First-principles data

AgAlGeO4 (I-4) | HSE | calculated minimum direct energy gap 3.909 eV
cubic LiTiRhPb (F-43m, #216), on the lattice of LiZrRhPb | HSE | calculated minimum direct energy gap 1.813 eV
RbLiZnS2 (C2/c), +1.5% biaxial strain in the (100) plane | HISS | calculated minimum direct energy gap 4.196 eV
rhombohedral Ca3Nb2O8 (R-3m, #166) | GW (G₀W₀@HSE06) | calculated minimum direct energy gap 6.302 eV